r2SCAN with HSE06 band edges gives MgCu2 on ZnO(0001) (remark: this method failed its lab check) an n-type Schottky barrier of -0.85 eV and a p-type Schottky barrier of 3.35 eV.

r2SCAN+rVV10 predicts that Sc3InN(110) [Pm-3m]/GaP(110) [F-43m] (remark: this method failed a lab check: work of separation) has an interface separation energy of 1.81 J/m2.

r2SCAN+rVV10 predicts that CuAu3(111) [Pm-3m]/Bi2Se3(0001) [R-3m] has a shortest film–substrate distance of 2.67 Å and an interface dipole Δ of 0.47 eV.

r2SCAN+rVV10 gives Na(110) [Im-3m]/BaSi2O5(100) [Pnma] a shortest film–substrate distance of 2.44 Å and an interface dipole Δ of 2.23 eV.